Calculated properties

We ran r2SCAN meta-GGA on Al₄NP₂As (Cm) and found that its lowest q = 0 optical phonon frequency ν_opt (minus sign if imaginary) is 103.0 cm^-1. When VCoSi (F-43m) is calculated with DFT-LDA, the lowest q = 0 optical phonon frequency ν_opt (minus sign if imaginary) is 314.9 cm^-1. We ran vdW-DF3-opt2 on BaSc₂Mg (Fm-3m) and found that its lowest q = 0 optical phonon frequency ν_opt (minus sign if imaginary) is 99.25 cm^-1. We ran DFT-LDA on Ti₂N₂O (Cmc2₁) and found that its lowest q = 0 optical phonon frequency ν_opt (minus sign if imaginary) is 99.63 cm^-1. When GeSi2 (P3m1) is calculated with DFT (PBEsol), the lowest q = 0 optical phonon frequency ν_opt (minus sign if imaginary) is 50.33 cm^-1. We ran DFT (PBEsol) on Al₂B₃As₃Sb₂ (Imm2) (at 4 GPa) and found that its lowest q = 0 optical phonon frequency ν_opt (minus sign if imaginary) is 47.61 cm^-1. We ran r2SCAN meta-GGA on Ga₄SnSb₂Te (I-42m) (at 4 GPa) and found that its lowest q = 0 optical phonon frequency ν_opt (minus sign if imaginary) is 46.92 cm^-1. We ran r2SCAN meta-GGA on Cd2In2O5 (R3m) and found that its lowest q = 0 optical phonon frequency ν_opt (minus sign if imaginary) is 37.11 cm^-1. When ZnHfN₂ (I-42d) is calculated with DFT-LDA, the lowest q = 0 optical phonon frequency ν_opt (minus sign if imaginary) is 129.7 cm^-1. We ran DFT (PBEsol) on HfNb₄ (C2/m) and found that its lowest q = 0 optical phonon frequency ν_opt (minus sign if imaginary) is 60.35 cm^-1. We ran DFT (PBEsol) on TiS₂ (I4/m) and found that its lowest q = 0 optical phonon frequency ν_opt (minus sign if imaginary) is 79.04 cm^-1. We ran DFT (PBEsol) on MgCu₂GeTe₄ (I-42m) (at 2 GPa) and found that its lowest q = 0 optical phonon frequency ν_opt (minus sign if imaginary) is 34.66 cm^-1.